{"formula": "the reaction Ru(CH2CHCH2)(CH2CCH2)* → Ru(CH2CHCH2)* + CH2CCH2* on Ru(0001)", "xc": "optB88-vdW//rev-vdW-DF2", "remark": "the same calculation in rev-vdW-DF2 missed its lab check", "reaction barrier measured from the adsorbed reactant [eV]": 0.28}